compound & symmetry & system & functional & remark & result \\
\hline
α-quartz SiO$_{2}$ & No. 154 & $\mathrm{Se_{O}}$, charge state +1, total spin 1/2, approximate point group C1 & r2SCAN on HSE06 geometries & - & total spin population on the O atoms 0.22 electrons; total spin population on the Se atoms 0.78 electrons; total spin population on the Si atoms -0.01 electrons \\
monoclinic ZrO2 & P21/c & interstitial Zr, charge +3, spin 1/2, about C1 symmetry & r2SCAN on HSE06 geometries & - & total spin population on the O atoms 0.24 electrons; total spin population on the Zr atoms 0.76 electrons \\
rutile TiO$_{2}$ & No. 136 & $\mathrm{v_{Ti}}$, q = 0, S = 1, approximate C1 symmetry & r2SCAN on HSE06 geometries & the state is in doubt & total spin population on the O atoms 1.99 electrons; total spin population on the Ti atoms 0.01 electrons \\